Task: estimate the HSE06 result for an O vacancy decorated with 2 H atoms in the interfacial region of orthorhombic Hf0.5Zr0.5O2(100) on amorphous SiO2 (in orthorhombic Hf0.5Zr0.5O2, 5.9 Å from interface 1) (remark: one site in one model; this method missed its lab check).
Answer: A_iso(1H) of the atom with the highest spin population, q = +1 359.9 MHz

Q: What does LC-ωPBE-D3(BJ)/SMD//B3LYP-D4 give for the aqueous cleavage of the Si-C bond of SiF3-C≡CH (a cluster model of a low-k film, as made or after a plasma) by OH⁻ (associative pathway, 3 additional explicit waters, etchant concentration 1 mol/L) (remark: this method missed its lab check)?
A: The reactant-complex free energy at 25 °C, referenced to the free reactants is 29.6 kJ mol⁻¹, the Gibbs free energy of the first intermediate (adduct) relative to the separated reactants at 25 °C is -87.0 kJ mol⁻¹, the Gibbs energy of the second transition state relative to the separated reactants (Si-C breaks, 25 °C) is 9.4 kJ/mol, the G(INT2) − G(separated reactants) at 25 °C (bond broken, new group on the center) is -5.9 kJ mol⁻¹ and the relative free energy of the product complex (PC) at 25 °C, with the sum of the isolated reactants set to zero is -141.7 kJ mol⁻¹.

Task: estimate the r2SCAN with HSE06 band edges result for an interstitial Ar atom (Ar_i) in cubic dysprosium sesquioxide (dopant-favourable growth limit, μ_Ar − μ_Ar(elemental) = 0 eV) (remark: a lower state may be missing; the guest's 4f shell is frozen; not checked against measurements).
Answer: formation energy E_f of the defect with charge 0 for a Fermi level at the top of the valence band 4.10 eV, formation energy E_f of the defect with charge -1 for a Fermi level at the top of the valence band 9.31 eV, formation energy E_f of the defect with charge -2 for a Fermi level at the top of the valence band 14.88 eV and formation energy ΔEf with the Fermi level at the center of the bandgap 4.10 eV

Q: What does r2SCAN+rVV10 give for an MFM capacitor at V = 0 (film: Pca21 HfO2 (001), both electrodes: Mo (110)) (8 cation planes thick, bcc Mo strained to fit the film, abrupt single-domain model, polarization counted from cubic fluorite, with 1/2 H added for each outermost cation at its top interface, polarized toward the top interface, at the interface that the polarization points toward) (remark: not checked against measurements)?
A: The height of the first electrode layer above the film's outermost cations is 2.61 Å, the intralayer buckling of the electrode's 1st layer is 0.34 Å, the net charge of the nearer electrode half by Bader partitioning, normalised to interface area is 1.26 e/nm², the average net Bader charge of the outermost H in the film is -0.51 e, the average net Bader charge of the outermost O in the film is -1.26 e and the maximum H–cation rumpling at the film's termination (positive for H outward) is 1.37 Å.

Task: estimate the PBEsol on r2SCAN geometries result for Ni diffusing by the vacancy mechanism in Ru2Al3 (I4/mmm) (on the Ru sublattice, in a pair with one Ru vacancy) (remark: the same calculation in r2SCAN missed its lab check; an upper bound).
Answer: activation energy for diffusion with a frozen-in vacancy concentration 3.06 eV

Task: estimate the HSE06 result for an As–Si defect pair (AsGe–SiGe) in rutile germanium(IV) oxide (charge 0, spin 1/2, about C2v symmetry, nucleus: O with 2 Ge at 1.86 to 1.88 Å and 1 As at 1.95 Å, 1.95 Å from the atom with the most spin, mean of 2 alike) (remark: this charge is never the stable one).
Answer: principal component of A(¹⁷O) with the smallest absolute value -104 MHz, oxygen-17 hyperfine interaction tensor eigenvalue with the middle absolute value -105 MHz, largest-magnitude principal value of the ¹⁷O hyperfine tensor -138 MHz and core correction A1c to the ¹⁷O Fermi-contact hyperfine coupling 7.22 MHz

Task: estimate the rev-vdW-DF2 result for Cu(CH3N(CH2)CH2CH(CH3)O) adsorbed on Al/Cu-terminated θ-CuAl2(101) (remark: the surface itself rearranges).
Answer: net atoms-in-molecules (AIM) charge of the adsorbate -2.14 e, ΔΦ_ads at an area of 1.41 nm² per adsorbate -0.97 eV and highest unscaled harmonic adsorbate frequency ω_max 3030 cm⁻¹

Task: estimate the HSE06 on r2SCAN geometries result for an O atom (bonded to 3 Ga; 2.83 Å from the defect) at an O vacancy holding one H (charge +1; as H on metal; the missing O was bonded to 3 Ga; nearest metals Ga at 1.8 Å, Ga at 2.2 Å, Ga at 2.3 Å, Ga at 3.1 Å and Ga at 3.6 Å) in amorphous-phase Ga2O3 (remark: such values missed their lab check; a learned potential made the glass).
Answer: nuclear quadrupole coupling constant C_Q of ¹⁷O 5.41 MHz

Task: estimate the DD-PBE0 on HSE06 geometries result for a Si–O defect pair (Si_Hf–O_i) in ordered Hf0.5Zr0.5O2 (Pc) (polar orthorhombic phase, Hf and Zr in alternate (001) planes, charge -1, spin 1/2, about C1 symmetry, nucleus: O with 2 Zr at 2.03 to 2.18 Å and 1 Hf at 2.12 Å, 4.57 Å from the atom with the most spin) (remark: this charge is never the stable one).
Answer: ¹⁷O hyperfine coupling (Axx + Ayy + Azz)/3 -4.33 MHz, ¹⁷O anisotropic hfi parameter (A∥ − a)/2 -3.30 MHz, eQV_zz/h at the ¹⁷O nucleus 1.55 MHz and site spin magnetisation (Voronoi-cell integration) 0.018 electrons

Task: estimate the PBEsol result for Sr-doped polar orthorhombic (Pca2_1) HfO2 with Sr on 3.12% of cation sites, compensating vacancies on 1.56% and uncompensated vacancies on 3.12% of the O sites (fully relaxed, one Hf31SrO61 SQS, uniform shift-across (SA) switching path through Pbcm, O passing through the cation planes) (remark: the same calculation in r2SCAN+rVV10 missed its lab check; real films switch at far lower fields).
Answer: forward intrinsic coercive field (maximum-slope estimate from the switching path) 17.9 MV/cm and backward intrinsic coercive field (maximum-slope estimate from the switching path) 17.1 MV/cm

Task: estimate the r2SCAN result for a P–O defect pair (P_Si–O_i) in beta-trisilicon tetranitride (overall spin moment 0 μB when the defect charge is +1, 1 μB when it is 0, metastable arrangement when it is 0) (remark: the pair isn't bound at some charges).
Answer: mass-weighted displacement ΔQ between charge states +1 and 0 2.06 amu^½ Å and peak atomic displacement for the +1/0 charge-state pair 0.24 Å

Q: What does PBEsol on rescaled r2SCAN geometries give for an unsupported 0.68-nm-thick nanosheet with (11-20) faces, made of Ru (elemental ruthenium) (P63/mmc) (5 layers of atoms, upper face decorated with ordered fluorine adatoms (5 nm⁻²), J ∥ [0001], T = 300 K) (remark: not checked against measurements; functionals differ widely on its moments)?
A: The ballistic conductance per width G/W at -0.2 eV relative to the Fermi level is 7.80 G₀/nm, the ballistic conductance per width G/W at -0.1 eV relative to the Fermi level is 8.68 G₀/nm, the ballistic conductance per width G/W at +0.1 eV relative to the Fermi level is 9.31 G₀/nm and the ballistic conductance per width G/W at +0.2 eV relative to the Fermi level is 9.51 G₀/nm.

Task: estimate the rev-vdW-DF2 result for an ordered monolayer of the phosphonic acid C11H26NO3P (R-PO(OH)2 → RPO3H* + ½ H2, R = 11-aminoundecyl) on bare Pt(111) (5 molecules per nm², 1 per cell) (remark: this kind of calculation missed its lab check; includes a rearrangement of the surface).
Answer: d_SAM (top uncoated-surface atom to top adsorbate atom, excl. H) 15.9 Å

Task: estimate the HSE06 result for substitutional Al on the C site (AlC) in 4H-carborundum (4H polytype, off-site Al_C(h) resembling Al_i next to V_C, charge state +4, 1 unpaired electron) (remark: rough, as its electronic state depends on the k-points).
Answer: on-site force constant of Al along the softest direction 14.4 eV/Å², on-site IFC of Al (intermediate axis) 21.5 eV/Å² and on-site force constant of Al along the stiffest direction 22.8 eV/Å²

Q: What does r2SCAN give for an O atom (bonded to 2 In and 2 Zn; 3.02 Å from the defect) at an O vacancy (charge +2; the missing O was bonded to 1 In and 3 Zn; nearest metals Zn at 2.5 Å, In at 2.8 Å, Zn at 2.9 Å, Zn at 3.0 Å and Zn at 3.1 Å) in amorphous In-Zn-O with In:Zn = 1:2 (remark: such values missed their lab check; a learned potential made the glass)?
A: The nuclear quadrupole coupling constant C_Q of ¹⁷O is 2.45 MHz and the EFG asymmetry parameter η is 0.67.

Q: What does HSE06 give for substitutional Ir on the In site (IrIn) in ordered In0.125Al0.875N (Cm) (alloy with ordered site occupancies)?
A: The 0–0 transition energy for hole capture starting from charge state 0 is 2.31 eV, the lattice relaxation energy for hole capture by the 0 charge state is 0.58 eV, the average phonon energy ⟨ħω⟩ for hole trapping at a defect of charge 0 is 78 meV, the HR factor S, lower limit (h⁺ capture, charge state 0) is 7.4, the classical energy barrier for hole capture by multiphonon emission at charge 0 is 1.30 eV and the Eem (radiative h⁺ capture, initial charge 0) is 1.73 eV.